{"formula": "U2SiO8·2H2O", "sg": "Fddd, #70", "xc": "r²SCAN+rVV10", "bulk modulus [GPa]": 65}
{"formula": "molybdenum(III) oxide (Mo2O3)", "sg": "P6_322, #182", "xc": "r²SCAN+U", "bulk modulus [GPa]": 182}
{"formula": "Co3Ga4Mn", "sg": "I4/mmm, #139", "xc": "r2SCAN", "bulk modulus [GPa]": 132}
{"formula": "chromium antimonate (CrSbO4)", "sg": "Pna2_1, #33", "xc": "r²SCAN+U", "bulk modulus [GPa]": 213}
{"formula": "Fe3Ge3Ti2V", "sg": "Pnma, #62", "xc": "r2SCAN", "bulk modulus [GPa]": 134}
{"formula": "Cu2S7W", "sg": "Cm, #8", "xc": "r²SCAN+D4", "bulk modulus [GPa]": 23}
{"formula": "CdNi4O14Tl3", "sg": "R-3m, #166", "xc": "r2SCAN", "bulk modulus [GPa]": 201}
{"formula": "FeCoGa2", "sg": "P4/mmm", "xc": "r2SCAN", "bulk modulus [GPa]": 161}
{"formula": "hexagonal Sn5Ti6", "xc": "r2SCAN", "bulk modulus [GPa]": 111}
{"formula": "pyrochlore-type scandium disilicate", "xc": "r2SCAN", "bulk modulus [GPa]": 267}
{"formula": "Ge4Sm2Zr3", "sg": "P2_1/c, #14", "xc": "r2SCAN", "bulk modulus [GPa]": 106}
{"formula": "W3Be4B4", "sg": "Immm", "xc": "r2SCAN", "bulk modulus [GPa]": 246}
{"formula": "FeMo", "sg": "R-3m, #166", "xc": "r2SCAN", "bulk modulus [GPa]": 191}
{"formula": "MoO2Sc", "sg": "C2/c, #15", "xc": "r²SCAN+U", "bulk modulus [GPa]": 141}
{"formula": "Cu4O21Sr7Tc6", "sg": "P2/c, #13", "xc": "r²SCAN+U", "bulk modulus [GPa]": 147}
{"formula": "Mg3O8V5", "sg": "P4_2/mmc, #131", "xc": "r²SCAN+U", "bulk modulus [GPa]": 179}
{"formula": "Be5CoNi4", "sg": "R-3m, #166", "xc": "r2SCAN", "bulk modulus [GPa]": 203}
{"formula": "germanium diphosphide (GeP2)", "sg": "Pbam, #55", "xc": "r2SCAN", "bulk modulus [GPa]": 19}
{"formula": "Cs2Co2O5", "sg": "Cmcm", "xc": "r2SCAN", "bulk modulus [GPa]": 21}
{"formula": "Al2S3", "sg": "Pnma", "xc": "r2SCAN", "bulk modulus [GPa]": 48}
{"formula": "CaNiO2", "sg": "Pmmn, #59", "xc": "r²SCAN+U", "bulk modulus [GPa]": 134}
{"formula": "AsCa2CuGeSn", "sg": "R3m, #160", "xc": "r2SCAN", "bulk modulus [GPa]": 58}
{"formula": "Co5Ni6Al", "sg": "Pmmm", "xc": "r2SCAN", "bulk modulus [GPa]": 212}
{"formula": "ordered TiGe0.5Si1.5", "sg": "Pmmn, #59", "xc": "r2SCAN", "bulk modulus [GPa]": 130}